{"compound": "Pnma CaTiO3(100) on F-43m LiAlGe(110)", "method": "r2SCAN+rVV10 with HSE06 band edges", "valence band discontinuity ΔEv (positive if higher in CaTiO3) [eV]": -3.86, "conduction band discontinuity ΔEc (positive if higher in CaTiO3) [eV]": -0.256}
{"compound": "cubic LaRu2(100)/cubic Si(100)", "method": "r2SCAN+rVV10", "shortest nearest-neighbor distance across the interface [angstrom]": 2.32, "interfacial dipole shift [eV]": -1.49}
{"compound": "MgS1−xSex (x = 0.0625)/HgxZn1−xSe (x = 0.3125), coherently strained to (110)-oriented GaAs", "method": "HSE06 + SOC", "conduction band discontinuity ΔEc (positive if higher in Hg0.3125Zn0.6875Se) [eV]": -1.30, "valence band discontinuity ΔEv (positive if higher in MgS0.9375Se0.0625) [eV]": -1.78, "calculated Eg(MgS0.9375Se0.0625) [eV]": 4.34, "calculated Eg(Hg0.3125Zn0.6875Se) [eV]": 1.26}
{"compound": "I4/mmm Ba2SnO4(001) on Fm-3m PbS(100)", "method": "r2SCAN+rVV10 with HSE06 band edges", "valence band discontinuity ΔEv (positive if higher in Ba2SnO4) [eV]": -2.57, "conduction band discontinuity ΔEc (positive if higher in Ba2SnO4) [eV]": 1.41}
{"compound": "tetragonal Bi2O2Se(112)/monoclinic TiS3(101)", "method": "r2SCAN+rVV10", "ideal work of separation (W_sep) [J m⁻²]": 0.384, "shortest nearest-neighbor distance across the interface [angstrom]": 2.92, "interfacial dipole shift [eV]": -0.281}
{"compound": "monolayer ZrNCl stacked on monolayer antimonene", "method": "r2SCAN+rVV10", "interlayer adhesion energy [meV/Å²]": 10.6, "interlayer distance [angstrom]": 3.65, "dipole-induced potential step at the interface [eV]": -0.113}
{"compound": "cubic Xe(100) on a cubic GaAs(100) substrate, coincidence cell 2", "method": "r2SCAN+rVV10 with HSE06 band edges", "valence band discontinuity ΔEv (positive if higher in Xe) [eV]": -3.37, "conduction band discontinuity ΔEc (positive if higher in Xe) [eV]": 2.29}
{"compound": "TaN(10-10) (P-62m)/rhombohedral InGaZnO4(11-20)", "method": "r2SCAN+rVV10", "remark": "this method failed a lab check: work of separation", "ideal work of separation (W_sep) [J m⁻²]": 2.73}
{"compound": "fcc Cu(100)/tetragonal Zr3GeO8(001)", "method": "r2SCAN+rVV10", "remark": "this method failed a lab check: work of separation", "ideal work of separation (W_sep) [J m⁻²]": 1.08}
{"compound": "rhombohedral NaTlO2(10-14) on a rhombohedral BaTiO3(11-20) substrate", "method": "r2SCAN+rVV10 with HSE06 band edges", "valence band discontinuity ΔEv (positive if higher in NaTlO2) [eV]": -0.403, "conduction band discontinuity ΔEc (positive if higher in NaTlO2) [eV]": -2.24}
{"compound": "B20 cobalt monogermanide", "method": "r²SCAN", "remark": "the magnetic order is undecided", "site magnetic moment (max.) [Bohr magnetons]": 0.50, "saturation magnetic polarisation Js [T]": 0.00, "Fermi-level spin polarization magnitude [%]": 0.00, "magnetic energy difference ΔE = E_other − EFM (lowest-energy other order) [meV per magnetic atom]": -3}
{"compound": "Lu3Si5 on a ZnSe(110) substrate", "method": "r²SCAN", "γ_int [J m⁻²]": -0.142}
{"compound": "cubic LuRh2(110)/tetragonal Hf5Te4(100)", "method": "r2SCAN+rVV10", "ideal work of separation (W_sep) [J m⁻²]": 3.03, "shortest nearest-neighbor distance across the interface [angstrom]": 2.46, "contact potential difference V_CPD [eV]": 0.898}
{"compound": "P42/mnm GeO2(100) on Fm-3m MgO(100)", "method": "r2SCAN+rVV10 with HSE06 band edges", "valence band discontinuity ΔEv (positive if higher in GeO2) [eV]": 0.105, "conduction band discontinuity ΔEc (positive if higher in GeO2) [eV]": -2.84}
{"compound": "orthorhombic BaB2Se6(001)/cubic GaAs(110)", "method": "r2SCAN+rVV10", "ideal work of separation (W_sep) [J m⁻²]": 0.345, "shortest nearest-neighbor distance across the interface [angstrom]": 2.35, "interfacial dipole shift [eV]": 0.863}
{"compound": "Fm-3m TiC(100) on Fm-3m ZrO2(111)", "method": "r2SCAN+rVV10", "remark": "this method failed a lab check: work of separation", "ideal work of separation (W_sep) [J m⁻²]": 1.25}